Calculated properties

Pb-substituted perovskite BaTiO3 (4 Pb on Ba sites per 8 formula units), 1 SQS cell, unstressed, sp. gr. P42mc, a_pc ≤ b_pc ≤ c_pc by LDA (remark: the same calculation in r2SCAN+rVV10 missed its lab check; the cell is polar, so this may be a frozen ferroelectric's response) → frequency of the soft mode polarized along a 49 cm-1, frequency of the soft mode polarized along b 49 cm-1, soft-mode frequency along the c axis 81 cm-1, a-axis soft-mode contribution normalized to the a-axis ionic dielectric constant 0.17, relative weight of the soft mode in the phonon part of the permittivity (E ∥ b) 0.17, soft-mode fraction of the ionic dielectric tensor component ε_ion,cc 0.20
interstitial H in amorphous In-Si oxide (In:Si = 14:1), Fermi level at the conduction band minimum, against ½H2 by r²SCAN (remark: a learned potential made the glass; not checked against measurements; some of its traps are shallow in r2SCAN, and may ionise in a larger cell) → formation energy standard deviation among defect sites, charge -1 0.45 eV
MgO (Fm-3m), Ti on Mg's site next to a vacancy of O, charge 0, spin 1, about C4v symmetry, nucleus: O with 6 Mg at 2.09 to 2.12 Å, 3.59 Å from the atom with the most spin, mean of 4 alike by r²SCAN on HSE06 geometries → electric quadrupole interaction constant eQV_zz/h of O-17 -0.04 MHz, Voronoi atomic spin population ρ 0.009 electrons
Al vacancy near the Si3N4/Al0.25Ga0.75N interface, polar faces of Al0.25Ga0.75N, 3.2 Å into the Al0.25Ga0.75N from interface 1, the metal face, (0001), of Al0.25Ga0.75N against Si3N4, site bonded to 4 N by HSE (remark: one site in one model; a broken-symmetry spin state; this method missed its lab check) → thermodynamic charge transition level ε(+1/0) referenced to the Al0.25Ga0.75N valence band maximum 0.90 eV, distance below the Al0.25Ga0.75N CBM of the Fermi level at which charge states +1 and 0 have equal formation energy 2.82 eV, E_t − E_v (+1/0), a-Si3N4 0.12 eV, energy from the +1/0 transition level up to the amorphous Si3N4 CBM 4.32 eV
hydroxyl-covered monoclinic HfO2(-111) with OH densities of 2.3 nm⁻² (terminal) and 2.3 nm⁻² (bridging), C atom (in C5H7O2; bonded to O and 2 C; one of 2 alike) of reacted acetylacetone (enol) (split into C5H7O2 (on Hf) and H (on O)), θ = 0.76 nm⁻² by r²SCAN ΔSCF on r²SCAN+rVV10 geometries (remark: not checked against measurements; other products may be lower) → initial-state part of the C 1s shift (relative to C bonded to O and 2 C in gaseous Hacac, C-O 1.25 Å, C-C 1.43 to 1.50 Å) 0.80 eV
In-Ga-O in the amorphous phase (In:Ga at. ratio 1:2), O atom (bonded to 1 In and 2 Ga at 1.91 to 2.11 Å), undefected host, quenched structure no. 7 by LAK on r²SCAN geometries (remark: such values missed their lab check; a learned potential made the glass) → C_Q (e²qQ/h) of ¹⁷O 4.13 MHz
AlAs (F-43m), primary As recoil, primary knock-on atom with 4 bonds to Al, directed along [1 0.08 0.09], 55° from head-on with a bonded neighbor, aimed 1.5 Å wide of the Al atom 4.5 Å ahead, 144-atom system at 0 K by r²SCAN molecular dynamics (remark: not checked against measurements; from the kinematics of one head-on collision with a free atom) → minimum incident H ion energy to transfer the threshold displacement energy (any surviving defect) 261 eV, minimum incident He ion energy to transfer the threshold displacement energy (any surviving defect) 71.1 eV, minimum incident B ion energy to transfer the threshold displacement energy (any surviving defect) 31.1 eV, minimum incident F ion energy to transfer the threshold displacement energy (any surviving defect) 21.2 eV, minimum incident Ar ion energy to transfer the threshold displacement energy (any surviving defect) 15.1 eV, minimum incident As ion energy to transfer the threshold displacement energy (any surviving defect) 13.7 eV
GaAs (F-43m) with Al on 3.12% of the Ga sites (6.9×10²⁰ cm⁻³), periodic array of neutral dopants, at the undoped r2SCAN lattice, no spin-orbit coupling by HSE06 on r²SCAN geometries (remark: not checked against measurements) → energy shift of the top of the valence band on doping, with the cores of the host atoms lined up -0.015 eV, remaining spectral weight at the top of the valence band 100 %, VBM weight on Al 0.4 %, E_C(doped) − E_C(undoped) with the host cores aligned 0.026 eV, retained spectral weight at the conduction band minimum (CBM) 98 %, proportion of the CBM wavefunction residing on Al 0.5 %
hydroxylated wurtzite ZnO(0001) surface with 5.6 OH per nm² in bridge sites, C atom (in C4H9O; bonded to 3 H and C; one of 3 alike) of the adsorbed product of the step OH* + tBuOH → OtBu* + H2O, θ = 0.92 nm⁻² by r²SCAN+rVV10 (remark: the slab has an unscreened polarization field; the product may have lower forms) → d_min(C–H) 1.09 Å, maximum C–H bond length 1.10 Å, carbon–carbon bond length 1.53 Å, height h above the top non-H atom of the adsorbate-free slab 1.7 Å
gas-phase ion-pair formation e⁻ + LaH(NEtMe)2 → La(NEtMe)2⁺ (rearranged) + H⁻ + e⁻ by r²SCAN-D4//ωB97X-D3(BJ) (remark: not checked against measurements) → thermochemical threshold E_th(0 K) 6.62 eV
gas-phase protolysis SiH(N(CH3)2)3 + PH3 → CH3N(CH3)Si(N(CH3)2)(PH2)N(CH3)CH3 + H2 by PBE0-D3(BJ)//ωB97X-D3(BJ) → ΔH_rxn at 298 K -14.6 kJ/mol
hydroxylated monoclinic ZrO2(001) with 7.5 bridging OH/nm², reaction O-H* + Ta(NMe2)5 → O-Ta(NMe2)4* + HNMe2 (first ligand exchange), A = 1.07 nm² per surface cell by rev-vdW-DF2//r²SCAN+rVV10 (remark: r2SCAN+rVV10 missed its lab check on barriers; crowded by its periodic images) → surface reaction barrier from the adsorbed reactant, E_act 0.23 eV, relative energy of the transition state (zero = separated reactants) -0.68 eV, ΔE‡_rev (adsorbed products) 0.71 eV
adsorbate-free β-Si3N4(0001), surface Si atom (bonded to H and 3 N; 0.2 Å below the adsorbate-free surface's top heavy atom) beside reacted SiH3(NMe2) (split into C2H8NSi (on N and Si) and H (on Si)), θ = 0.67 nm⁻² by r²SCAN ΔSCF on r²SCAN+rVV10 geometries (remark: its lab check passed, but had no case like this; the surface is metastable, as it has a lower form; other products may be lower) → Si 2p3/2 binding energy (referenced to the vacuum level of the adsorbate-free surface, calibrated to one measured line) 107.20 eV, Si 2p3/2 binding energy shift relative to the substrate peak 0.39 eV, Si 2p3/2 CLS in the initial-state approximation, relative to the substrate peak 0.27 eV, final-state component of the Si 2p3/2 CLS (referenced to the substrate line) 0.12 eV
pristine Mo(110), band of the antisymmetric C-H stretch of CH3 bonded to three Mo (the lower in wavenumber of 2 such; one mode per cell) at the reacting site after the step NMe2* → NMe* + CH3* (earlier: NMe2 is adsorbed alone), in-plane cell area of 1.1 nm² by GGA-PBEsol (remark: such values missed their lab check in r2SCAN+rVV10; the product may have lower forms) → harmonic vibrational frequency 2656 cm-1
AlH2I adsorbate on Ni2Al3(10-11), Al-terminated by RPBE//rev-vdW-DF2 (remark: the same calculation in rev-vdW-DF2 missed its lab check) → adsorption energy, with more negative values meaning stronger binding -1.93 eV, formation energy relative to Al(s), HI(g) and H2(g) -2.05 eV
HfZrO4 (Pc), Fe on Hf's site, polar orthorhombic phase, Hf and Zr in alternate (001) planes, charge +1, spin 5/2, about C1 symmetry, nucleus: O with 1 Fe at 1.88 Å, 1 Hf at 2.11 Å and 1 Zr at 2.23 Å, 1.88 Å from the atom with the most spin by HSE (remark: a lower, rearranged state exists) → ¹⁷O isotropic hyperfine coupling constant -4.96 MHz, A_dip(¹⁷O) (A∥ = A_iso + 2A_dip) -4.22 MHz, electric quadrupole interaction constant eQV_zz/h of O-17 -5.31 MHz, η_EFG 0.13, Voronoi atomic spin population ρ 0.053 electrons, integrated s spin density inside the atomic PAW sphere 0.003 electrons